Simulation summary

## ordered Sn0.75Ge0.25Se [Cm, #8], at 1 GPa
r2SCAN results
wavenumber of the lowest-lying optical phonon at the Brillouin zone centre (negative if imaginary): 19.17 cm⁻¹